At the r²SCAN level, Mg₃ZnGe₂Si₂N₈ [P1, no. 1] shows a density ρ of 4.242 g cm⁻³, a nearest-neighbor distance averaged over all atoms of 1.847 Å, a unit cell dimension a of 5.077 Å, a cell length b of 5.369 Å, a c-axis lattice parameter of 6.489 Å and a Zn–neighbour distance averaged over the 4 closest atoms of 2.052 Å. At the DFT-LDA level, Zr₂Sn₂S₅Se₃ [Pm, no. 6] (remark: doubtful: it includes the strain energy of another functional's geometry) shows a ΔE_f of -0.92 eV/atom. According to r²SCAN, neutral Si on the Ti site (8-fold site) in pentatitanium trisilicide [P6₃/mcm, no. 193] (32-atom simulation cell, Si-rich chemical potentials) (remark: doubtful: it includes the strain energy of another functional's geometry) has an E_f of 0.47 eV. According to GGA-PBE, a neutral Pt vacancy in PtPd2 [P-3m1] (24-atom cell, Pd-rich) has an E_f of 0.98 eV.